Computed values

Q: What does DD-PBE0 on HSE06 geometries give for Mg on Hf's site next to interstitial H in monoclinic HfO2 [P21/c] (charge 0, spin 1/2, about C1 symmetry, nucleus: O with 1 H at 1.69 Å, 2 Hf at 2.06 to 2.10 Å and 1 Mg at 2.11 Å, 2.7 Å from the atom with the most spin) (remark: this charge is never the stable one)?
A: The isotropic ¹⁷O hyperfine coupling a is -8.06 MHz, the axial ¹⁷O hyperfine coupling b (A∥ = a + 2b) is -6.18 MHz, the quadrupole coupling eQVzz/h of ¹⁷O is 1.16 MHz and the net spin on the atom (in its Voronoi cell) is 0.035 electrons.

Q: What does DD-PBE0 on HSE06 geometries give for the $\mathrm{P_{Si}}$–$\mathrm{B_{Si}}$ pair in α-quartz SiO$_{2}$ [P3$_{2}$21, #154] (charge +1, spin 1/2, about C1 symmetry, nucleus: O with 1 B at 1.39 Å and 1 Si at 1.61 Å, 2.45 Å from the atom with the most spin)?
A: The isotropic ¹⁷O hyperfine coupling a is 1.16 MHz, the axial ¹⁷O hyperfine coupling b (A∥ = a + 2b) is -3.17 MHz, the quadrupole coupling eQVzz/h of ¹⁷O is -6.63 MHz and the net spin on the atom (in its Voronoi cell) is 0.014 electrons.

Q: What does HSE give for the point defect $\mathrm{C_{O}}$ in corundum (Al$_{2}$O$_{3}$) (charge +3, spin 1/2, about C1 symmetry, nucleus: O with 1 C at 1.43 Å and 3 Al at 1.95 to 2.07 Å, 1.43 Å from the atom with the most spin)?
A: The isotropic ¹⁷O hyperfine coupling a is -8.48 MHz, the axial ¹⁷O hyperfine coupling b (A∥ = a + 2b) is -12.9 MHz, the quadrupole coupling eQVzz/h of ¹⁷O is -7.69 MHz, the field-gradient asymmetry η is 0.23, the net spin on the atom (in its Voronoi cell) is 0.067 electrons and the net s spin on the atom (in its PAW sphere) is 0.001 electrons.